Computed values

ordered Hg0.75Zn0.25S (P-43m) / DD-RSH-CAM with spin-orbit coupling / theoretical bandgap energy 1.3 eV
Tm3CdN (Pm-3m) / DFT-HSE06 (remark: 4f levels left out) / theoretical bandgap energy 0.0 eV
PbTb2Te (I41/amd) / r2SCANh (remark: 4f levels left out) / theoretical bandgap energy 0.0 eV
Ni5Ca (P6/mmm), NM calculation / DFT-r2SCAN / theoretical bandgap energy 0.0 eV
Zn2SrO3 (Pmn21) / DFT-HSE06 / theoretical bandgap energy 3.2 eV
gadolinium zirconate pyrochlore / DFT-HSE06 / theoretical bandgap energy 4.6 eV
VTiI6 (R3) / DFT-HSE06 / theoretical bandgap energy 1.3 eV
beta-zirconium(II) iodide / DFT-HSE06 / theoretical bandgap energy 0.7 eV; vs observed: band gap 0.1 eV (β (WTe2 type), approximate, electrical)